Simulation summary

formula & space group & case & method & remark & result & lab value \\
\hline
polar orthorhombic (Pca21) ZrO2 with Ga on 3.12% of the cation sites and Ta on 3.12% of the cation sites & - & stress-free, one quasi-random Zr30GaTaO64 cell, uniform polarization reversal with the polar and spacer layers swapping roles & HSE06 on r2SCAN+rVV10 geometries & the band's highest image may be no saddle; another path to the same state is lower & calculated band gap (at the transition state) 5.82 eV & - \\
antipolar orthorhombic (Pbca) ZrO2 with Mn on 9.38% of the cation sites and compensating vacancies on 4.69% of the O sites & - & stress-free, one quasi-random Zr29Mn3O61 cell & HSE06 on r2SCAN+rVV10 geometries & not checked against measurements & calculated band gap (counting any defect levels) 3.39 eV & - \\
1L PtS$_{2}$ on 1L HfS$_{2}$ in parallel orientation with AbC BcA registry & - & stacking written from the bottom layer up, anion sites capitalized, lattice mismatch fully accommodated by strain & HSE06 on r2SCAN+rVV10 geometries & not checked against measurements & calculated band gap 1.85 eV & - \\
o-Hf$_{0.5}$Zr$_{0.5}$O$_{2}$ (Pca2₁, polar) & - & (011) film, ε$_{xx}$ = ε$_{yy}$ = +1%, single SQS cell (Hf$_{16}$Zr$_{16}$O$_{64}$) & r2SCAN & not checked against measurements & calculated band gap 4.56 eV & - \\
rutile TiO2 with 2 Y for Ti and 1 O vacancy in 8 formula units & - & lowest arrangement found, (101) film clamped to the lattice of IrO2, space group P1 & DD-PBE0 on r2SCAN+rVV10 geometries & not checked against measurements; the rutile cell is partly reconstructed & calculated band gap 4.25 eV & - \\
wurtzite ZnO with Mg on 50% of the cation sites, with the dopants filling whole columns along c & - & stress-free, Zn24Mg24O48 cell & r2SCAN+rVV10 & the same calculation in HSE06 missed its lab check & calculated band gap (counting any defect levels) 2.49 eV & - \\
gadolinium-doped Al$_{0.75}$Sc$_{0.25}$N, hexagonal BN-like polymorph with planarity enforced, 8.33% cation-site doping & - & cell and ions relaxed to zero stress, single Al$_{32}$Sc$_{12}$Gd$_{4}$N$_{48}$ SQS cell & HSE06 on r2SCAN+rVV10 geometries & this method missed its lab check; 4f levels left out & calculated band gap (counting any defect levels) 2.66 eV & - \\
AcBbA BcCaB-stacked α-In$_{2}$Se$_{3}$ bilayer with the fourfold-coordinated sides facing inward & - & biaxial strain of +1%, stacking sequence read from the bottom up, capital letters denote anions & LDA & not checked against measurements; a layer's own planes slip at some shifts, so it may keep its form only by symmetry & calculated band gap 0.46 eV & - \\
rutile-type TiO$_{2}$ with 1 Y and 1 V substituted on the Ti sublattice per 8-formula-unit cell & - & most stable configuration found, cell and ions fully relaxed, Cm symmetry & DD-PBE0 on r2SCAN+rVV10 geometries & not checked against measurements; functionals give different forms of the rutile cell & calculated band gap 3.28 eV & - \\
Al$_{0.75}$Sc$_{0.25}$N (wurtzite), La content 8.33% of cation sites & - & (0001) layer under equibiaxial strain of 0%, one Al$_{32}$Sc$_{12}$La$_{4}$N$_{48}$ special quasi-random cell, domain-wall-free polarity inversion through the h-BN-like layered structure & HSE06 on r2SCAN+rVV10 geometries & - & calculated band gap (at the transition state) 2.54 eV & - \\
antipolar Pbca ZrO$_{2}$ co-doped with 6.25% Al and 3.12% Ge on the cation sublattice and charge-compensated by 1.56% vacancies on the O sublattice & - & cell and ions relaxed to zero stress, single Zr$_{29}$Al$_{2}$GeO$_{63}$ SQS cell & HSE06 on r2SCAN+rVV10 geometries & not checked against measurements & calculated band gap (counting any defect levels) 5.12 eV & - \\
polar Pca2₁ phase of Hf$_{0.5}$Zr$_{0.5}$O$_{2}$ with 6.25 cat.% Al and compensating vacancies on 1.56% of O sites & - & Hf$_{15}$Zr$_{15}$Al$_{2}$O$_{63}$ SQS (one configuration), (001) film strained biaxially by 0%, collective polarization reversal with role reversal of polar and spacer layers & HSE06 on r2SCAN+rVV10 geometries & - & calculated band gap (at the transition state) 5.09 eV & - \\
Mg-doped rutile TiO$_{2}$ with 1 Mg replacing Ti and 1 O vacancy per 8 formula units & - & lowest-energy configuration found, (110) film under 0% biaxial strain, space group Cm & HSE06 on r2SCAN+rVV10 geometries & not checked against measurements; for one orientation of the dopants & calculated band gap 3.78 eV & - \\
layered hexagonal (held flat) ZnO with In on 4.17% of the cation sites and compensating vacancies on 2.08% of the cation sites & - & stress-free, one quasi-random Zn45In2O48 cell & HSE06 on r2SCAN+rVV10 geometries & this method missed its lab check & calculated band gap (counting any defect levels) 2.51 eV & - \\
AlN (wurtzite), Sc content 50% of all cation sites, Sc in alternate (0001) layers only & - & fully relaxed Al$_{24}$Sc$_{24}$N$_{48}$ supercell & PBEsol & the same calculation in HSE06 missed its lab check & calculated band gap (counting any defect levels) 3.26 eV & - \\
m-phase ZrO$_{2}$ (P21/c), uncompensated V_O site fraction 1.56% & - & epitaxially matched to polar-phase (111) at +2% in-plane biaxial strain, oriented to minimize its own energy, Zr$_{32}$O$_{63}$ cell & r2SCAN & not checked against measurements & calculated band gap (counting any defect levels) 1.70 eV & - \\
anatase TiO2 with 1 Sc for Ti and 1 interstitial H in 8 formula units & - & lowest arrangement found, stress-free, space group Cm & r2SCAN+rVV10 & not checked against measurements & calculated band gap 2.56 eV & - \\
SnS-structured SnS in the monolayer limit & - & armchair-direction strain of +2%, laterally clamped, geometry optimization from a polar state & HSE06 on r2SCAN+rVV10 geometries & not checked against measurements & calculated band gap 2.24 eV & - \\
barium-doped ZrO$_{2}$, monoclinic P21/c polymorph, 6.25% cation-site substitution, 3.12% of O sites vacant as compensation & - & epitaxially strained to the (001) plane of the polar phase at 0% biaxial strain, in its own lowest-energy orientation, single Zr$_{30}$Ba$_{2}$O$_{62}$ SQS & HSE06 on r2SCAN+rVV10 geometries & not checked against measurements & calculated band gap (counting any defect levels) 5.32 eV & - \\
beta-RuP$_{4}$ & P-1 & - & rev-vdW-DF2 & on a k-mesh that can miss the band edges & calculated band gap 1.12 eV & band gap 0.64 eV (h, triclinic, powder, 400 to 550 K, thermal gap, twice the resistivity activation energy, resistivity vs temperature) \\
perovskite-structured LaScO$_{3}$ & - & film orientation (110), biaxial strain -2%, space group Pnma (No. 62) & HSE06 on r2SCAN+rVV10 geometries & not checked against measurements & calculated band gap 5.86 eV & - \\
halite-type Ga$_{0.75}$Sc$_{0.25}$N with aluminum replacing 33.3% of the host cations & - & cell and ions relaxed to zero stress, single Ga$_{20}$Al$_{16}$Sc$_{12}$N$_{48}$ SQS cell & r2SCAN & the same calculation in HSE06 missed its lab check & calculated band gap (counting any defect levels) 2.49 eV & - \\
polar Pca2₁ phase of Hf$_{0.5}$Zr$_{0.5}$O$_{2}$ with 3.12 cat.% Sr and compensating vacancies on 1.56% of O sites & - & cell and ions relaxed to zero stress, single Zr$_{16}$Hf$_{15}$SrO$_{63}$ SQS cell & HSE06 on r2SCAN+rVV10 geometries & not checked against measurements & calculated band gap (counting any defect levels) 5.16 eV & - \\
tetragonal (P42/nmc) ZrO2 with In on 3.12% of the cation sites and Nb on 3.12% of the cation sites & - & stress-free, one quasi-random Zr30InNbO64 cell & HSE06 on r2SCAN+rVV10 geometries & not checked against measurements & calculated band gap (counting any defect levels) 4.95 eV & - \\
o-HfO$_{2}$ (Pca2₁, polar) & - & polar-phase (001) in-plane lattice, ε$_{∥}$ = -2%, this phase in its lowest-energy epitaxial orientation & LDA & not checked against measurements & calculated band gap 4.33 eV & - \\
layered hexagonal ZnO co-doped with 4.17 cat% Li and 4.17 cat% In, held flat & - & cell and ions relaxed to zero stress, single Zn$_{44}$Li$_{2}$In$_{2}$O$_{48}$ SQS cell & HSE06 on r2SCAN+rVV10 geometries & this method missed its lab check & calculated band gap (counting any defect levels) 2.49 eV & - \\
Zr-substituted perovskite SrTiO$_{3}$ (3 Zr on Ti sites per 8 formula units) & - & stress-free P1 structure, one SQS configuration & DD-PBE0 on r2SCAN+rVV10 geometries & not checked against measurements & calculated band gap 4.10 eV & - \\
bulk tetragonal (P42/nmc) Hf0.5Zr0.5O2 & - & ordered alloy, clamped to the polar phase's lattice in its (100) plane, pseudocubic indices, fourfold axis in the plane along the polar phase's long axis & RPBE on r2SCAN+rVV10 geometries & not checked against measurements & calculated band gap 4.38 eV & - \\
GaN (wurtzite), La content 4.17% of cation sites & - & zero pressure, single Ga$_{46}$La$_{2}$N$_{48}$ SQS realization, uniform (no nucleation or domain walls) switching through the layered hexagonal structure & HSE06 on r2SCAN+rVV10 geometries & - & calculated band gap (at the transition state) 2.54 eV & - \\
wurtzite GaN with B on 16.7% of the cation sites & - & (0001) film at -2% biaxial strain, one quasi-random Ga40B8N48 cell & HSE06 on r2SCAN+rVV10 geometries & this method missed its lab check & calculated band gap (counting any defect levels) 3.74 eV & - \\
B1-phase GaN with Zn occupying 12.5% and Hf occupying 12.5% of cation sites & - & cell and ions relaxed to zero stress, single Ga$_{36}$Zn$_{6}$Hf$_{6}$N$_{48}$ SQS cell & r2SCAN+rVV10 & the same calculation in HSE06 missed its lab check & calculated band gap (counting any defect levels) 1.45 eV & - \\
bilayer van der Waals heterostructure of HfS$_{2}$ on ZrS$_{2}$ in the antiparallel AbC AcB configuration & - & stacking written from the bottom layer up, anion sites capitalized, lattice mismatch fully accommodated by strain & HSE06 on r2SCAN+rVV10 geometries & not checked against measurements & calculated band gap 1.92 eV & - \\